Q: What does MACE-MPA-0 (machine-learned potential) give for MoAu6Zn [P4/mmm]?
A: The shear modulus (Hill average) is 23.98 GPa, the Young's modulus (Hill average) is 67.79 GPa, the elastic constant C11 is 151.9 GPa, the elastic constant C12 is 119.0 GPa, the elastic constant C13 is 121.5 GPa and the elastic constant C33 is 146.3 GPa.